| Formula | Space group | Theory | Hole mass (harmonic mean over directions) [m_e] |
|---|---|---|---|
| Ba$_{3}$GeSe$_{4}$ | P4/mmm, tetragonal | r²SCAN | 0.350 |